rhombohedral Ca2Mg2Cu in R-3m, #166 | SevenNet-0 (machine-learned potential) | frequency of the lowest Γ-point optical mode (negative values denote imaginary frequencies): 69.68 cm^-1
monoclinic LaAu3Ge in Cm, #8 | GGA-PBEsol | frequency of the lowest Γ-point optical mode (negative values denote imaginary frequencies): 38.74 cm^-1
trigonal LaMnSbO6 in P312, #149 | SevenNet-l3i5 (machine-learned potential) | frequency of the lowest Γ-point optical mode (negative values denote imaginary frequencies): 98.05 cm^-1
tetragonal MgLaPdSi2 in I-4m2, #119 | GGA-PBEsol | frequency of the lowest Γ-point optical mode (negative values denote imaginary frequencies): 116.2 cm^-1
TlMnAsI6 in P312 | PET-OMat-S (machine-learned potential) | frequency of the lowest Γ-point optical mode (negative values denote imaginary frequencies): 22.66 cm^-1
orthorhombic Ag7Cu in Cmmm, #65 | EAM (force field) | frequency of the lowest Γ-point optical mode (negative values denote imaginary frequencies): 64.95 cm^-1
tetragonal Na3GaI4 in I4/mmm, #139 | MACE-MPA-0 (machine-learned potential) | frequency of the lowest Γ-point optical mode (negative values denote imaginary frequencies): 34.18 cm^-1
monoclinic Ag2Cu3Al in P2/m, #10 | MACE-MPA-0 (machine-learned potential) | frequency of the lowest Γ-point optical mode (negative values denote imaginary frequencies): 55.19 cm^-1
MgAgCl3 in P-31m | GGA-PBEsol | frequency of the lowest Γ-point optical mode (negative values denote imaginary frequencies): 32.23 cm^-1
orthorhombic Ba2AuCu in Amm2, #38 | PET-OMat-S (machine-learned potential) | frequency of the lowest Γ-point optical mode (negative values denote imaginary frequencies): 58.72 cm^-1
hexagonal Sr2Au2PAs in P-6m2, #187 | MACE-MPA-0 (machine-learned potential) | frequency of the lowest Γ-point optical mode (negative values denote imaginary frequencies): 53.27 cm^-1
orthorhombic Hg4ZnSe4Te in Imm2, #44 | Stillinger-Weber (force field) | frequency of the lowest Γ-point optical mode (negative values denote imaginary frequencies): 35.82 cm^-1
orthorhombic In2AlNP2 in Imm2, #44 | MACE-MPA-0 (machine-learned potential) | frequency of the lowest Γ-point optical mode (negative values denote imaginary frequencies): 52.70 cm^-1
V4WRu in Cmmm | GGA-PBEsol | frequency of the lowest Γ-point optical mode (negative values denote imaginary frequencies): 180.9 cm^-1
NbRhPtCu in I-4m2 | GGA-PBEsol | frequency of the lowest Γ-point optical mode (negative values denote imaginary frequencies): 147.7 cm^-1
monoclinic Hf2CoSi2 in C2/m, #12 | PET-OMat-S (machine-learned potential) | frequency of the lowest Γ-point optical mode (negative values denote imaginary frequencies): 94.55 cm^-1